With DFT (r2SCAN), we obtain for Si on the C sublattice at the Si-terminated core of the 90° basal-plane Shockley partial in SiC (P6$_{3}$mc) (4H polytype, Burgers vector 1/3⟨1-100⟩, line along ⟨11-20⟩, glide plane (0001), core structure: glide set, with the double-period reconstruction, one defect per 12.3 Å of line) (remark: not checked against measurements) a transition level above the bulk valence band (+1/0, in the bulk) of 0.07 eV.